Simulation summary

[CCSD(T)//ωB97X-D3(BJ)] gas-phase ion-pair production with cation rearrangement (e⁻ + C3F6 → CF3CFCF⁺ + F⁻ + e⁻), parent molecule: hexafluoropropene (remark: not checked against measurements): thermochemical threshold energy at 0 K = 9.62 eV
[r2SCAN meta-GGA] monoclinic HfO2 [P21/c], S on O's site, threefold O site, neutral, S relaxed off the site: displacement of S from the lattice site = 0.69 Å
[r2SCAN+rVV10] initially unpassivated GaN(10-10) with fluorine adsorbed to an areal density of 6.1 atoms/nm², in-plane supercell area: 0.99 nm2 (remark: a rebuilt layer, which a real surface needn't reach): mean Bader charge (added F bonded to 2 Ga) = -0.77 e, mean F-Ga bond length (added F bonded to 2 Ga) = 1.970 Å
[HSE06 on r2SCAN geometries] low-density amorphous structure of InGaZnO4 at 5.24 grams per cubic centimetre, O atom (bonded to 2 Ga and 1 Zn at 1.85 to 1.99 Å), defect-free, melt-quenched sample 8 (remark: such values missed their lab check; a learned potential made the glass): quadrupole coupling C_Q of ¹⁷O = 4.08 MHz
[HSE06 ΔSCF on r2SCAN geometries] amorphous In-Ga-Zn-O (In:Ga:Zn = 1:2:1), O atom (neighbours In at 2.05 Å (which has 5 O), In at 2.09 Å (6 O), Zn at 2.10 Å (4 O), In at 2.56 Å (5 O); 2.44 Å from the defect) at interstitial H (charge -1; as H on metal; nearest metals Zn at 1.7 Å, In at 2.0 Å, In at 2.6 Å, Zn at 3.0 Å and Ga at 3.1 Å) (remark: not checked against measurements; a learned potential made the glass; usually not the lowest form at this charge; without the cell's charged background, about 0.2 eV higher per unit of positive charge): core-level O 1s binding-energy shift (relative to its element's mean in the defect-free film) = -0.86 eV
[r2SCAN-D4//ωB97X-D3(BJ)] electron-impact ion-pair formation from gas-phase CF3OCHF2 giving CF3OCHF⁺ and F⁻, parent molecule: difluoromethyl trifluoromethyl ether (remark: not checked against measurements): thermochemical threshold energy at 0 K = 9.76 eV
[harmonic transition-state theory on r2SCAN+rVV10//rev-vdW-DF2] the reaction Nb(N(CH3)2)2* + H* → Nb(N(CH3)2)* + HN(CH3)2* on Si-terminated NbSi2(10-12) (remark: the same calculation in rev-vdW-DF2 missed its lab check on barriers): log10 of the forward rate constant in s⁻¹ (200 °C, per site at unit coverages) = 0.2, log10 of the forward rate constant in s⁻¹ (300 °C, per site at unit coverages) = 2.8, log10 of the forward rate constant in s⁻¹ (400 °C, per site at unit coverages) = 4.7, log10 of the backward rate constant in s⁻¹ (300 °C, per site at unit coverages) = 5.8
[r2SCAN+rVV10] monoclinic (P21/c) Hf0.5Zr0.5O2 with Al on 6.25% of the cation sites, Ga on 6.25% of the cation sites and compensating vacancies on 3.12% of the O sites, stress-free, one quasi-random Hf14Zr14Al2Ga2O62 cell (remark: not checked against measurements): Hill bulk modulus = 202 GPa, Hill shear modulus = 90 GPa
[ωB97M-V//ωB97X-D3(BJ)] dissociative electron attachment to gas-phase IrO2Br2 yielding IrOBr2⁻ + O (remark: not checked against measurements; unsure, as CCSD(T) disagrees): thermochemical threshold energy at 0 K = 0.06 eV
[HISS] an O vacancy near the interface of SiO2 on Si0.5Ge0.5(001) strained to Si, 0.9 Å into the Si0.5Ge0.5 from interface 1, total charge 0, reaction: Si-Si + H2 → Si-H + H-Si (remark: one path at one site in one model; not checked against measurements): reverse barrier = 2.34 eV
[scalar-relativistic r2SCAN] oxygen–magnesium neutral-atom pair in isolation, lowest-lying electronic state obtained: highest occupied orbital energy (0.07 Å apart) = -2.36 eV, highest occupied orbital energy (0.1 Å apart) = -2.28 eV, highest occupied orbital energy (0.125 Å apart) = -1.96 eV, highest occupied orbital energy (0.15 Å apart) = -3.56 eV, highest occupied orbital energy (0.2 Å apart) = -9.90 eV, highest occupied orbital energy (0.25 Å apart) = -8.83 eV
[PBEsol + a Boltzmann size-effect model] Cu4MgY [#216], grain-boundary-free, perfectly rough surfaces (p = 0), orientationally averaged (remark: not checked against measurements; its bulk resistivity comes from a calculation that missed its lab check): square-wire resistivity at 295 K (5 nm wide) = 39.2 μΩ cm, square-wire resistivity at 295 K (10 nm wide) = 26.0 μΩ cm, square-wire resistivity at 295 K (20 nm wide) = 19.4 μΩ cm, square-wire resistivity at 295 K (50 nm wide) = 15.5 μΩ cm
[ωB97M-V//ωB97X-D3(BJ)] gaseous IrO2Br, name: bromodioxoiridium: O 2p share of the extra electron's orbital in the relaxed anion = 51 %, Ir 5d share of the extra electron's orbital in the relaxed anion = 48 %, root-mean-square radius of the extra electron's orbital in the relaxed anion = 1.4 Å
[vdW-DF2] atomic O/Pt(111), clean surface, surface concentration 0.94E14 cm-2: shortest bond from adsorbate O to surface Pt = 2.08 Å
[PBEsol ΔSCF on r2SCAN+rVV10 geometries] amorphous SiO2 surface at a coverage of 4.1 OH per nm², N atom (in C2H8NSi; bonded to 2 C and Si; accepting an H bond from O) of the adsorbed product of the step O-SiH(NMe2)2* → O-SiH2(NMe2)* + MeN=CH2 (earlier: SiH(NMe2)3 binds at O-H and loses NMe2 as HNMe2), areal coverage of 0.69 per square nanometer (remark: its lab check passed, but had no case like this; one small patch, and a learned potential made the glass; the surface is metastable, as it has a lower form; the product may have lower forms): core-level N 1s binding energy (from the vacuum level of the adsorbate-free surface, calibrated to one measured line) = 404.96 eV
[optB88-vdW//r2SCAN+rVV10] amorphous Ta2O5 with 4.7 OH per nm², reaction O-H* + HfCl4 → O-HfCl3* + HCl at a full inhibitor layer of acetylacetone (enol) (bound by Hacac + OH* → C5H7O2* + H2O; 3.1 per nm²), less one molecule per cell,, 1.27 nm² cell (remark: not checked against measurements; from a constrained structure, not a true saddle; one patch of a glass that a learned potential made; the slab has a lower form): transition-state energy (relative to the separated reactants) = -1.78 eV, activation barrier (from the adsorbed state) = 0.73 eV, shift of the transition-state energy by the inhibitor (inhibited less uninhibited surface, each at its best site) = -0.45 eV